Calculated properties

isolated Rh adatom at the A-type step (square microfacet) of Pt(111) / transition-state theory on RPBE with PBEsol's prefactor (remark: the same calculation in r2SCAN+rVV10 missed its lab check on barriers; functionals disagree on its spin) / rate per path of hopping along the step's foot (25 °C): 0.38 s⁻¹ / rate per path of hopping along the step's foot (100 °C): 160 s⁻¹ / rate per path of hopping along the step's foot (250 °C): 170000 s⁻¹ / rate per path of hopping along the step's foot (400 °C): 7.9e+06 s⁻¹
amorphous Ga-Zn oxide (Ga:Zn = 5:1), O atom (bonded to 3 Ga; 2.77 Å from the defect) at an O vacancy (charge 0; the missing O was bonded to 3 Ga; nearest metals Ga at 1.5 Å, Ga at 1.5 Å, Ga at 2.4 Å, Ga at 2.9 Å and Ga at 3.3 Å) / r2SCAN (remark: not checked against measurements; a learned potential made the glass; with the core hole its sign may differ) / initial-state O 1s binding-energy shift (relative to its element's mean in the defect-free film): -0.04 eV / initial-state O 1s binding-energy shift (relative to the same atom without the defect): 0.12 eV
S dopant at the coincident-lattice interphase boundary between Ru(0001) and body-centred cubic Ta(110), replacing one Ru atom 0.7 Å from the interface, one solute per 0.76 nm², 6:5 commensurate surface cells, twist angle 19.5°, in-plane strains of 0.2% and -1.8% in Ta / r2SCAN (remark: not checked against measurements; an idealized interface, with no sites tried inside the Ta) / segregation energy from a substitutional site in bulk Ru (negative if bound): -1.19 eV
monoclinic HfO2 (space group P21/c), tantalum atom occupying a hafnium lattice site complexed with a nitrogen atom occupying an oxygen lattice site, charge 0, on the O site with 4 Hf at 2.14 to 2.25 Å, atom: N with 1 Ta at 1.97 Å, 3 Hf at 2.17 to 2.25 Å and 1 O at 2.56 Å, part of the defect / HSE06 ΔSCF on r²SCAN geometries (remark: such values missed their lab check) / core-level N 1s binding-energy shift (relative to N on O's site at charge -1): 0.66 eV